DFT results

[HSE06] gallium mononitride, substitutional Mg impurity at the Ga site paired with a N-site vacancy, charge +1, spin 1/2, about Cs symmetry, nucleus: Ga with 4 N at 1.93 to 1.98 Å, 3.06 Å from the atom with the most spin, mean of 2 alike, the higher in isotropic coupling's size of 2 such (remark: this charge is never the stable one; rough, as it's sensitive to the k-mesh; the isotropic part lacks core polarization): isotropic hf interaction constant a of ⁶⁹Ga = 24.8 MHz, ⁶⁹Ga anisotropic hyperfine parameter b (A∥ = a + 2b) = 1.67 MHz